MACE-MPA-0+D3(BJ) (machine-learned potential) predicts that the (001) surface of Be2Na2O3 (space group #14) (7.4 Å film) has a surface formation energy of 1.1 J/m².

Stillinger-Weber (force field) gives the (10-10) surface of GaN (gallium(III) nitride) (5.5 Å film) a surface formation energy of 2.1 J/m².